DFT results

Calculations on the (100) surface of Ti3TaW4 (space group Cmm2) (7.9 Å film) with MACE-MPA-0 (machine-learned potential) yield a surface energy of 2.70 J/m2.